Calculated properties

Compound  Case  Functional  Total Hirshfeld charge on the first reactant's atoms [e]
reactant-side complex (gas-phase oxidative addition, Ni(CO)3 + PH3 → NiH(PH2)(CO)3)  calculated as a singlet  ωB97X-V  -0.16
post-reaction complex of the gas-phase protolysis RhClI2 + HI → RhI3 + HCl  calculated as a singlet  ωB97X-D3(BJ)  -0.03